compound; space group; case; method; remark; E − E(Pm ordering) [meV atom⁻¹]
SrCaAgMg; Cm; -; BEEF-vdW; doubtful: it includes the strain energy of another functional's geometry; 0.300
PdPt3Si4; Cc; -; HISS; doubtful: it includes the strain energy of another functional's geometry; -2.218
Mg2ZnHgTe4; Pmm2; -; PBEsol; -; 3.508
Na2MgZrSeS3; C2/m; ordering with C2/m symmetry, 50% of pairs unlike; HSE12s; doubtful: it includes the strain energy of another functional's geometry; -6.889
PdPtNi2Si4; P1; ordering with P1 symmetry, 33% of pairs unlike; MACE-MPA-0 (machine-learned potential); -; -1.414
Ba2SrCaSe3S; C2/m; ordering with C2/m symmetry, 50% of pairs unlike; optB88-vdW; doubtful: it includes the strain energy of another functional's geometry; 10.13
AcLaTl2Te3Se; C2/m; ordering with Cm symmetry, 42% of pairs unlike; HSE06; -; -1.004
Fe4Co4SiGe3; Cc; -; HSE06; doubtful: it includes the strain energy of another functional's geometry; -5.301
V2Se3SH2; R3m; -; HSE06+D3; -; -1.376
HfWO5; C2/m; Cm order with 71% unlike pairs; SevenNet-0 (machine-learned potential); -; -54.25
ordered Mg0.5Zn0.5O; Cm; -; PBEsol+U; doubtful: it includes the strain energy of another functional's geometry; 0.786
Zr4Pt2NiPd; P1; ordering with P1 symmetry, 56% of pairs unlike; r²SCAN+rVV10; doubtful: it includes the strain energy of another functional's geometry; -2.455
ordered Mo0.25W0.75Te2; P-1; -; optB88-vdW; doubtful: it includes the strain energy of another functional's geometry; -0.823
Co2Cu2In2BiSb; P1; ordering with P1 symmetry, 67% of pairs unlike; optPBE-vdW; doubtful: it includes the strain energy of another functional's geometry; -2.410
ordered MoSe1.5Te0.5; P-1; ordering with P-1 symmetry, 46% of pairs unlike; BEEF-vdW; doubtful: it includes the strain energy of another functional's geometry; 35.76
NbPtAg3Pd; Pm; ordered Amm2 structure; r²SCAN-L; doubtful: it includes the strain energy of another functional's geometry; -5.423
Au2InSb; P-1; -; optB88-vdW; doubtful: it includes the strain energy of another functional's geometry; 1.339
Ba2Pd2SeS3; C2; -; HSE12; doubtful: it includes the strain energy of another functional's geometry; -1.789
Na2Sb2SeS3; R-3m; -; HSE12; doubtful: it includes the strain energy of another functional's geometry; 18.03
Co3RuNi4Si4; Cc; -; SevenNet-l3i5 (machine-learned potential); doubtful: it relaxed to a cell whose proportions differ from the given one's by over 8%; 9.401
ordered ZnS0.5Se0.5; Cmc21; -; Stillinger-Weber (force field); -; 1.533
In3GaAl2Sb6; Cm; Cm order with 67% unlike pairs; PBEsol; -; 0.260